AlAs (F-43m), shear plane (111), shear direction [11-2], isotropic tension held at 2 GPa, remaining stresses relaxed, with the hydrostatically expanded crystal as the stress and strain reference by r2SCAN meta-GGA → interatomic distance of the most elongated Al-As neighbor pair at 38.5% applied shear strain 2.563 Å, interatomic distance of the most elongated Al-As neighbor pair at 42% applied shear strain 2.575 Å, interatomic distance of the most elongated Al-As neighbor pair at 45.5% applied shear strain 2.584 Å, interatomic distance of the most elongated Al-As neighbor pair at 49% applied shear strain 2.594 Å, interatomic distance of the most elongated Al-As neighbor pair at 52.5% applied shear strain 2.604 Å